{"compound": "LaPt2O4", "space_group": "I41/a", "method": "r²SCAN", "C16 [GPa]": 28.7}
{"compound": "KNp(SO4)2", "space_group": "P-1", "method": "r²SCAN", "C44 [GPa]": 33.0, "C55 [GPa]": 34.5, "C66 [GPa]": 29.8, "C14 [GPa]": -9.6, "C15 [GPa]": 2.1, "C16 [GPa]": -3.2}
{"compound": "ScSnTaO6", "space_group": "P42nm", "method": "r²SCAN", "C11 [GPa]": 269, "C12 [GPa]": 183, "C13 [GPa]": 146, "C33 [GPa]": 442, "C44 [GPa]": 99.7, "C66 [GPa]": 207}
{"compound": "RuAl4", "space_group": "Cm", "method": "r²SCAN", "C11 [GPa]": 259, "C12 [GPa]": 99.5, "C13 [GPa]": 69.7, "C22 [GPa]": 201, "C23 [GPa]": 84.7, "C33 [GPa]": 255}
{"compound": "Mg4In2Ga3", "space_group": "C2/m", "method": "r²SCAN", "C44 [GPa]": 15.7, "C55 [GPa]": 13.8, "C66 [GPa]": 14.2, "C15 [GPa]": -2.7, "C25 [GPa]": 3.1, "C35 [GPa]": 1.0}
{"compound": "Na2VO2(PO4)", "space_group": "P21/c", "method": "r²SCAN", "C46 [GPa]": -1.0}
{"compound": "barium sulphate", "space_group": "P21/c", "method": "r²SCAN", "C44 [GPa]": 20.9, "C55 [GPa]": 16.7, "C66 [GPa]": 20.8, "C15 [GPa]": -1.5, "C25 [GPa]": -0.6, "C35 [GPa]": -9.8}
{"compound": "BiAuSeS", "space_group": "R3m", "method": "r2SCAN+rVV10", "C11 [GPa]": 51.4, "C12 [GPa]": 31.8, "C13 [GPa]": 55.5, "C33 [GPa]": 159, "C44 [GPa]": 1.0, "C14 [GPa]": 2.7}
{"compound": "Ni4GaSi", "space_group": "Pmc21", "method": "r²SCAN", "C44 [GPa]": 53.5, "C55 [GPa]": 95.4, "C66 [GPa]": 96.2}
{"compound": "Ni2PtZn4", "space_group": "I4/mmm", "method": "r²SCAN", "C11 [GPa]": 213, "C12 [GPa]": 102, "C13 [GPa]": 136, "C33 [GPa]": 166, "C44 [GPa]": 102, "C66 [GPa]": 66.3}
{"compound": "Mo3Se4", "space_group": "R-3", "method": "r²SCAN", "C11 [GPa]": 60.8, "C12 [GPa]": 8.3, "C13 [GPa]": 22.3, "C33 [GPa]": 59.6, "C44 [GPa]": 32.5, "C14 [GPa]": 19.9}
{"compound": "Hf2FePtBi2", "space_group": "I-42d", "method": "r²SCAN", "C11 [GPa]": 224, "C12 [GPa]": 94.5, "C13 [GPa]": 88.0, "C33 [GPa]": 229, "C44 [GPa]": 55.0, "C66 [GPa]": 48.5}
{"compound": "Ba2Mn(AsO4)2", "space_group": "P21/c", "method": "r2SCAN+U", "C11 [GPa]": 87.0, "C12 [GPa]": 44.5, "C13 [GPa]": 34.6, "C22 [GPa]": 89.2, "C23 [GPa]": 58.9, "C33 [GPa]": 102}
{"compound": "SrBi4Cu3O12", "space_group": "Im-3", "method": "r²SCAN", "C11 [GPa]": 246, "C12 [GPa]": 98.3, "C44 [GPa]": 52.2}
{"compound": "Hf4MnRu5", "space_group": "P4/mmm", "method": "r²SCAN", "C11 [GPa]": 375, "C12 [GPa]": 119, "C13 [GPa]": 112, "C33 [GPa]": 371, "C44 [GPa]": 85.4, "C66 [GPa]": 92.6}
{"compound": "MgAlCrS4", "space_group": "Imma", "method": "r²SCAN", "C11 [GPa]": 149, "C12 [GPa]": 40.1, "C13 [GPa]": 70.9, "C22 [GPa]": 151, "C23 [GPa]": 73.4, "C33 [GPa]": 120}
{"compound": "C8H32N4O16P4", "space_group": "P-1", "method": "r2SCAN+rVV10", "C44 [GPa]": 4.4, "C55 [GPa]": 11.5, "C66 [GPa]": 6.3, "C14 [GPa]": -0.9, "C15 [GPa]": -6.9, "C16 [GPa]": 4.4}
{"compound": "SrWF5", "space_group": "C2/c", "method": "r2SCAN+U", "C44 [GPa]": 22.6, "C55 [GPa]": 47.8, "C66 [GPa]": 8.1, "C15 [GPa]": 56.2, "C25 [GPa]": -20.5, "C35 [GPa]": -21.9}
{"compound": "ScZrV2O6", "space_group": "P1", "method": "r2SCAN+U", "C45 [GPa]": 2.5, "C46 [GPa]": -4.1, "C56 [GPa]": -9.3}
{"compound": "Zr2Mn3Ir", "space_group": "R-3m", "method": "r²SCAN", "C11 [GPa]": 225, "C12 [GPa]": 70.6, "C13 [GPa]": 69.8, "C33 [GPa]": 290, "C44 [GPa]": 102, "C14 [GPa]": 13.9}
{"compound": "calcium magnesium silicide", "space_group": "Pnma", "method": "r²SCAN", "C11 [GPa]": 116, "C12 [GPa]": 19.3, "C13 [GPa]": 21.3, "C22 [GPa]": 120, "C23 [GPa]": 36.4, "C33 [GPa]": 92.5}
{"compound": "Ag3CuF6", "space_group": "P21/c", "method": "r²SCAN", "C46 [GPa]": -3.4}
{"compound": "Ag2ZnGeSe4", "space_group": "I-4", "method": "r²SCAN", "C11 [GPa]": 73.5, "C12 [GPa]": 49.5, "C13 [GPa]": 48.2, "C33 [GPa]": 63.0, "C44 [GPa]": 18.4, "C66 [GPa]": 25.3}
{"compound": "CaNbO3", "space_group": "Imma", "method": "r²SCAN", "C11 [GPa]": 283, "C12 [GPa]": 76.3, "C13 [GPa]": 179, "C22 [GPa]": 347, "C23 [GPa]": 98.5, "C33 [GPa]": 324}
{"compound": "Sr2NbVO6", "space_group": "I4/m", "method": "r2SCAN+U", "C11 [GPa]": 302, "C12 [GPa]": 94.0, "C13 [GPa]": 108, "C33 [GPa]": 311, "C44 [GPa]": 75.9, "C66 [GPa]": 126}
{"compound": "Mn4Fe3Ga2", "space_group": "P-1", "method": "r²SCAN", "C24 [GPa]": -7.5, "C25 [GPa]": 17.8, "C26 [GPa]": 5.4, "C34 [GPa]": -32.5, "C35 [GPa]": -22.2, "C36 [GPa]": -12.2}
{"compound": "Mo2Cr", "space_group": "Cmcm", "method": "r²SCAN", "C44 [GPa]": 162, "C55 [GPa]": 97.6, "C66 [GPa]": 97.2}
{"compound": "Ca3ZnAl", "space_group": "Cmcm", "method": "r²SCAN", "C44 [GPa]": 25.7, "C55 [GPa]": 12.2, "C66 [GPa]": 23.7}
{"compound": "C12H22N2O2S2", "space_group": "P-1", "method": "r2SCAN+rVV10", "C45 [GPa]": 0.6, "C46 [GPa]": 1.9, "C56 [GPa]": 1.1}
{"compound": "Mn3Fe2W(PO4)6", "space_group": "P1", "method": "r2SCAN+U", "C44 [GPa]": 36.5, "C55 [GPa]": 42.6, "C66 [GPa]": 34.3, "C14 [GPa]": -7.9, "C15 [GPa]": 10.0, "C16 [GPa]": 0.5}
{"compound": "BiIrO4", "space_group": "C2/c", "method": "r²SCAN", "C11 [GPa]": 271, "C12 [GPa]": 80.3, "C13 [GPa]": 46.0, "C22 [GPa]": 206, "C23 [GPa]": 98.6, "C33 [GPa]": 155}
{"compound": "LaCo2GeN", "space_group": "Cmcm", "method": "r²SCAN", "C11 [GPa]": 214, "C12 [GPa]": 82.6, "C13 [GPa]": 108, "C22 [GPa]": 240, "C23 [GPa]": 52.5, "C33 [GPa]": 216}